[optB88-vdW//r2SCAN+rVV10] amorphous SiO₂ surface bearing 4.1 OH groups per nm², reaction Ru(tmm)(CO)3 → Ru(tmm)(CO)2* + CO (Ru(tmm)(CO)3 = tricarbonyl(trimethylenemethane)ruthenium) at a full inhibitor layer of butyltrihydroxysilane (bound by Si(nBu)(OH)3 + H* → SiC4H11O2* + H2O; 2.8 per nm²), slab cell with a surface area of 1.45 nm² (remark: not checked against measurements; from a constrained structure, not a true saddle; one patch of a glass that a learned potential made; the slab has a lower form): ETS relative to the separated reactants = 2.56 eV, transition-state energy relative to the adsorbed state = 3.47 eV, inhibitor-induced shift in transition-state energy (inhibited minus uninhibited surface, each at its best site) = 1.86 eV